formula & case & theory & remark & oxygen 1s ionisation energy referred to the adsorbate-free surface's vacuum level after calibration against a single measured line [eV] & O 1s core-level shift with respect to the substrate line [eV] \\
\hline
α-cristobalite SiO2(101) with 4.9 single silanols per nm² & surface O atom (bonded to Si, and to Ru of the adsorbate; 0.3 Å below the adsorbate-free surface's top heavy atom) beside the adsorbed product of the step O-H* + Ru(EtCp)(dmpd) → O-Ru(dmpd)* + EtCpH (dmpd = 2,4-dimethylpentadienyl), coverage 0.61 per nm² & PBEsol ΔSCF on r2SCAN+rVV10 geometries & its lab check passed, but had no case like this; the product may have lower forms & 535.86 & -2.08 \\
fluorinated monoclinic HfO2(-111), with 18.3 F per nm² & surface O atom (bonded to 3 Hf; 3.2 Å below the adsorbate-free surface's top heavy atom) beside reacted InMe3 (split into C2H6In (on F) and CH3 (on Hf)), coverage 0.76 per nm² & PBEsol ΔSCF on r2SCAN+rVV10 geometries & its lab check passed, but had no case like this; the surface is metastable, as it has a lower form; other products may be lower & 537.52 & -0.31 \\